At the PBE+D3(BJ) level, Ge2SiN4 (P21/m) (+3% biaxial strain in the (001) plane) shows a mean electron mass of 0.33 electron masses.
At the vdW-DF-cx level, w-BN shows a mean electron mass of 0.41 electron masses.
According to DFT-PBE, GeSi2N4 (Pm) (+2% biaxial strain parallel to (001)) has a mean electron mass of 0.38 electron masses.
At the DFT (LDA) level, InF3 (Pm-3m) (-1% biaxial strain in the (110) plane) shows a mean electron mass of 0.41 electron masses.